| Formula | Case | Theory | Remark | Result |
|---|---|---|---|---|
| TiB(101) (Pnma) on Mg₂Ge(111) (Fm-3m) | - | r2SCAN+rVV10 | - | shortest nearest-neighbour distance across the interface 2.23 Å; interfacial dipole shift 1.12 eV |
| CuAl(11-2) (C2/m)/InOF(101) (Fddd) interface | - | r2SCAN+rVV10 with HSE06 band edges | this method failed a lab check: a barrier's change between two metals on one substrate | Schottky barrier Φ_n -0.09 eV; Schottky barrier Φ_p 3.24 eV |
| NaLuS₂(10-11) (R-3m) on CdS(11-20) (P6₃mc) | - | r2SCAN+rVV10 | - | work per unit area to separate the interface into two free surfaces 0.54 J/m²; shortest nearest-neighbour distance across the interface 2.56 Å; interfacial dipole shift -1.25 eV |
| substitutional N on the Si site at the type-B NiSi₂/Si(111) interface | 2D concentration of 1.95×10¹⁴ atoms per cm² | DFT (r2SCAN) | another sort of site lies lower; an idealized interface; this method failed its lab check | interstitial energy in the silicon interior with respect to the main interface site -0.12 eV; energy on the substitutional site in the interior of Si relative to the main interface site 0.16 eV; energy change on moving the solute from the main interface site to a substitutional site in the 6th Si atomic layer 0.17 eV; E_rel (substitutional, Si atomic layer 3, main interface site = 0) 0.22 eV; energy difference, interfacial interstitial minus principal interface site -0.54 eV; substitutional impurity energy in the second atomic plane of silicon, referenced to the principal interface site 0.00 eV |
| La(0001) (P6₃/mmc) on Ba₃Nb₂O₈(0001) (R-3m) | - | r2SCAN+rVV10 | - | shortest nearest-neighbour distance across the interface 2.30 Å |
| MgGeN₂(100) (Pna2₁) on Ca₂GeO₄(100) (Pnma) | - | r2SCAN+rVV10 | - | work per unit area to separate the interface into two free surfaces 1.78 J/m²; shortest nearest-neighbour distance across the interface 1.97 Å; interfacial dipole shift 2.65 eV |
| Fm-3m Co(110) on F-43m GaSb(110) | - | r2SCAN+rVV10 | - | shortest nearest-neighbour distance across the interface 2.46 Å; interfacial dipole shift 0.09 eV |
| InAs₀.₅₆₂₅P₀.₄₃₇₅/GaAs₀.₃₇₅Sb₀.₆₂₅ interface, strained to InP (001) | - | HSE06 with spin–orbit coupling | - | conduction band step from the first layer to the second layer 0.467 eV; valence band step from the second layer to the first layer -0.586 eV; calculated E_g(first layer) 0.767 eV; calculated E_g(second layer) 0.648 eV |
| vertical SiH/HfNCl heterostructure of monolayers | - | HSE06 with r2SCAN's spin-orbit shift | - | calculated E_g(bottom layer) 3.373 eV; calculated E_g(top layer) 2.907 eV |
| YScO₃(100) (Pnma) on AlP(110) (F-43m) | - | r2SCAN+rVV10 | - | work per unit area to separate the interface into two free surfaces 1.99 J/m²; shortest nearest-neighbour distance across the interface 1.79 Å; interfacial dipole shift -1.28 eV |
| ZnSnP₂(100) (I-42d)/AlGaAs₂(001) (P-4m2) [zincblende (100)] interface, fit 2 | - | r2SCAN+rVV10 with dielectric-dependent hybrid r2SCAN band edges | not checked against measurements | valence band step from the substrate to the film 0.00 eV; conduction band step from the substrate to the film -0.08 eV |
| SnO₂(100) (P4₂/mnm)/Zr₃N₄(101) (Pnma) interface | - | r2SCAN+rVV10 with HSE06 band edges | - | valence band step from the substrate to the film -2.29 eV; conduction band step from the substrate to the film -1.39 eV |
| MgEr deposited on AlN(0001) | - | DFT (r2SCAN) | - | areal energy density of the interface 1.05 J/m² |
| In0.625Ga0.375P/In0.75Ga0.25P on InP(001) | - | HSE06 with spin–orbit coupling | - | conduction band step from the first layer to the second layer -0.060 eV; valence band step from the second layer to the first layer 0.063 eV; calculated E_g(first layer) 1.334 eV; calculated E_g(second layer) 1.337 eV |
| SrNbO₃(100) (Pnma) on P(010) (Cmce) | - | r2SCAN+rVV10 | - | shortest nearest-neighbour distance across the interface 2.50 Å; interfacial dipole shift -2.12 eV |
| F-43m CuI(100) on I-42d CdSnAs2(100), fit 2 | - | hybrid DFT (HSE06) | not checked against measurements | valence band step from the substrate to the film -0.58 eV; conduction band step from the substrate to the film 1.78 eV |